1. ThSe(100) [Fm3̄m]/Al(100) [Fm3̄m] interface: r²SCAN+rVV10 interfacial work of separation 1.33 J m⁻², smallest cross-interface atomic separation 2.86 Å, contact potential difference Φ(ThSe) − Φ(Al) -1.71 eV
2. junction between β-AlGaO₃ and β-Ga₂O₃ on a (001) β-AlGaO₃ substrate: a dielectric-dependent hybrid + SOC (remark: this method failed a lab check: barrier for holes) hole barrier from β-AlGaO₃ into β-Ga₂O₃ -0.0990 eV
3. Pnma NdRhO3(001) on F-43m GaAs(110): r²SCAN+rVV10 with HSE06 band edges (remark: 4f levels left out) hole barrier from NdRhO₃ into GaAs -1.09 eV, electron barrier from GaAs into NdRhO₃ -0.131 eV
4. In(001) [I4/mmm]/Sc₃InN(100) [Pm3̄m] interface: r²SCAN+rVV10 interfacial work of separation 1.99 J m⁻², smallest cross-interface atomic separation 2.65 Å, contact potential difference Φ(In) − Φ(Sc₃InN) 0.650 eV
5. SrTiO₃(110) [Pm3̄m]/ZnSe(110) [F4̄3m]: r²SCAN+rVV10 with HSE06 band edges hole barrier from SrTiO₃ into ZnSe -2.52 eV, electron barrier from ZnSe into SrTiO₃ -1.53 eV
6. C2/c ZnSiO3(010) on P63/mmc MoTe2(0001), fit 2: r²SCAN+rVV10 with HSE06 band edges hole barrier from ZnSiO₃ into MoTe₂ -3.01 eV, electron barrier from MoTe₂ into ZnSiO₃ 1.34 eV
7. Cu₂CdSnTe₄(101) [I4̄2m]/ZnS(110) [F4̄3m]: r²SCAN+rVV10 with HSE06 band edges hole barrier from Cu₂CdSnTe₄ into ZnS 1.19 eV, electron barrier from ZnS into Cu₂CdSnTe₄ -1.70 eV
8. I-42d CuInS2(101) on P-4m2 AlInAs2(100) [zincblende (110)]: r²SCAN+rVV10 interfacial work of separation 1.07 J m⁻², smallest cross-interface atomic separation 2.30 Å, interfacial dipole energy 0.116 eV
9. CuSe₂(101) [Pnnm]/MgTe₂O₅(110) [Pbcn] interface: r²SCAN+rVV10 smallest cross-interface atomic separation 2.30 Å, interfacial dipole energy -0.137 eV